FePt3 [I4/mmm], +0.75% biaxial strain in the (001) plane by HSE12s => magnetic moment per atom 1.25 μB per atom [lab value: unstrained FePt3 (disordered fcc, Fm-3m): saturation moment per atom 1 μB (disordered by cold working, low temperature)]